Q: What does DFT-HSE06 give for BeSc₂SiO₆ in P2₁/c?
A: The theoretical minimum vertical gap between the valence and conduction bands is 6.75 eV.

Q: What does DFT-r2SCAN give for GaSi₃N₅ in Cm?
A: The theoretical minimum vertical gap between the valence and conduction bands is 3.34 eV.

Task: estimate the DFT-HSE06 result for Li₄CaSeI₄ in P3m1.
Answer: theoretical minimum vertical gap between the valence and conduction bands 4.71 eV and theoretical E_gap with SO coupling 4.35 eV

Q: What does DFT-r2SCAN give for Ca₃Zn₂S₅ in Pmn2₁?
A: The theoretical minimum vertical gap between the valence and conduction bands is 2.54 eV.